PET-OMat-S (machine-learned potential) run on copper cobalt tin selenide (Cu₂CoSnSe₄) [C2] finished: E_f = -0.24 eV per atom
PBEsol run on Hf₃P₂S₃ [P-62m] (remark: doubtful: it includes the strain energy of another functional's geometry) finished: E_f = -1.19 eV per atom
LDA run on WSnTe4 [P-6m2] finished: E_f = 0.00 eV per atom
r2SCAN run on SnSi₅ [Imm2] (remark: doubtful: it includes the strain energy of another functional's geometry) finished: E_f = 0.08 eV per atom
MS2 run on zinc-blende aluminum arsenide [F-43m] finished: E_f = -0.60 eV per atom [experiment: formation enthalpy = -27.8 kcal/mol (298 K)]
revPBE run on Sc6BSnSi [P-6] finished: E_f = -0.43 eV per atom
PBE+U run on GdEr₃S₅Se [P2₁/m] finished: E_f = -2.33 eV per atom
PBE run on GaAl₂BAs₄ [Pm] finished: E_f = -0.20 eV per atom